DFT results

formula  case  theory  result
gaseous SnMe3(OSiH3)⁺  doublet, cation of: trimethyl(siloxo)tin  ωB97X-D3(BJ)  shortest center-to-ligand Sn-C distance 2.098 Å; max. central atom-ligand distance d(Sn-C) 2.484 Å; distance between Sn and O 1.912 Å; smallest ∠(C–Sn–C) 99 degrees; largest ∠C–Sn–C 133 degrees; smallest ∠(C–Sn–O) 92 degrees
gaseous SnMe3(iPr)⁺  doublet, cation of: isopropyltrimethyltin  ωB97X-D3(BJ)  shortest center-to-ligand Sn-C distance 2.107 Å; max. central atom-ligand distance d(Sn-C) 2.483 Å; smallest ∠(C–Sn–C) 98 degrees; largest ∠C–Sn–C 118 degrees
gaseous SnMe2I2⁺  doublet, rearranged, cation of: diiododimethyltin  ωB97X-D3(BJ)  minimum Sn-C distance 2.102 Å; minimum Sn-I distance 2.702 Å
gaseous SnMe3(NH2)  name: amidotrimethyltin  ωB97X-D3(BJ)  shortest center-to-ligand Sn-C distance 2.127 Å; max. central atom-ligand distance d(Sn-C) 2.138 Å; distance between Sn and N 2.037 Å; smallest ∠(C–Sn–C) 111 degrees; largest ∠C–Sn–C 113 degrees; smallest ∠(C–Sn–N) 105 degrees
gaseous SnMe2Cl2⁺  doublet, cation of: dichlorodimethyltin  ωB97X-D3(BJ)  shortest center-to-ligand Sn-C distance 2.105 Å; max. central atom-ligand distance d(Sn-C) 2.461 Å; Sn–Cl distance (center to ligand) 2.254 Å; C-Sn-C bond angle 103 degrees; smallest ∠(C–Sn–Cl) 96 degrees; θ_max(C–Sn–Cl) 121 degrees
gaseous SnMe3Cl⁺  doublet, cation of: chlorotrimethyltin  ωB97X-D3(BJ)  shortest center-to-ligand Sn-C distance 2.096 Å; max. central atom-ligand distance d(Sn-C) 2.494 Å; distance between Sn and Cl 2.273 Å; smallest ∠(C–Sn–C) 98 degrees; largest ∠C–Sn–C 132 degrees; smallest ∠(C–Sn–Cl) 94 degrees
gaseous SnMe3(Me-amd)  Me-amd: N,N'-dimethylacetamidinato  PBE0-D3(BJ)  shortest Sn-C distance, centre to ligand 2.138 Å; upper end of the range of central Sn to ligand C distances 2.166 Å; shortest Sn-N distance, centre to ligand 2.102 Å; upper end of the range of central Sn to ligand N distances 2.619 Å; intrinsic atomic orbital partial charge on the central tin 1.29 e; net Bader charge on the Sn center 1.80 e
gaseous SnMe2(OMe)  name: methoxodimethyltin  ωB97X-D3(BJ)  shortest center-to-ligand Sn-C distance 2.144 Å; max. central atom-ligand distance d(Sn-C) 2.156 Å; distance between Sn and O 1.984 Å; C-Sn-C bond angle 111 degrees; smallest ∠(C–Sn–O) 101 degrees; θ_max(C–Sn–O) 105 degrees
gaseous SnMe3(acac)  acac: acetylacetonato  PBE0-D3(BJ)  shortest Sn-C distance, centre to ligand 2.137 Å; upper end of the range of central Sn to ligand C distances 2.159 Å; shortest Sn-O distance, centre to ligand 2.101 Å; upper end of the range of central Sn to ligand O distances 2.387 Å; intrinsic atomic orbital partial charge on the central tin 1.41 e; net Bader charge on the Sn center 1.89 e
gaseous SnCpCl3  -  PBE0-D3(BJ)  shortest Sn-C distance, centre to ligand 2.167 Å; upper end of the range of central Sn to ligand C distances 3.588 Å; shortest Sn-Cl distance, centre to ligand 2.301 Å; upper end of the range of central Sn to ligand Cl distances 2.317 Å; intrinsic atomic orbital partial charge on the central tin 1.28 e; net Bader charge on the Sn center 1.92 e
gaseous SnCp2⁺  doublet, rearranged, cation of: bis(cyclopentadienyl)tin  ωB97X-D3(BJ)  minimum Sn-C distance 2.406 Å